DFT results

According to r2SCAN, SrCuGa (#189) has a unscreened plasma energy of free electrons of 4.34 eV, a least unscreened plasma energy over polarisations of 4.18 eV, a lowest plasmon of 12.03 eV, a plasmonic quality −ε1/ε2 at 633 nm of 0.40, a sunlight absorbed by an opaque piece of 39 % and a daylight through a 10 nm film of 32 %.

At the r2SCAN+rVV10 level, TiVS4 (#12) shows a mean Bader basin volume (Ti) of 8.5 Å³, a mean Bader basin volume (V) of 8.8 Å³ and a mean Bader basin volume (S) of 23.3 Å³.